Calculated properties

Within DFT-r2SCAN, an O vacancy in amorphous InGaZnO4 of low density (5.53 g/cm³) (168-atom sample no. 1, Fermi level at the conduction band minimum, against ½O2) (remark: a learned potential made the glass; not checked against measurements) is found to have a lowest formation energy plus long-range migration barrier (charge +2) of 3.69 eV.
interstitial hydrogen in amorphous indium zinc oxide (In:Zn = 2:1) (168-atom sample no. 3, Fermi level at the conduction band minimum, against ½H2) was studied in HSE06 (relaxed in HSE06) (remark: a learned potential made the glass; the activation energy is too high, to judge by measurements; the highest saddle's energy is only estimated), where its lowest formation energy plus long-range migration barrier (charge +1) equals -0.15 eV.
interstitial hydrogen in amorphous gallium zinc oxide (Ga:Zn = 1:2) (156-atom sample no. 2, Fermi level at the conduction band minimum, against ½H2) was studied in DFT-r2SCAN (remark: a learned potential made the glass; the activation energy is too high, to judge by measurements), where its lowest formation energy plus long-range migration barrier (charge +1) equals 0.29 eV.
interstitial hydrogen in amorphous gallium zinc oxide (Ga:Zn = 1:1) (mean over samples, Fermi level at the conduction band minimum, against ½H2) was studied in HSE06 (relaxed in HSE06) (remark: a learned potential made the glass; the activation energy is too high, to judge by measurements), where its lowest formation energy plus long-range migration barrier (charge +1) equals 0.90 eV.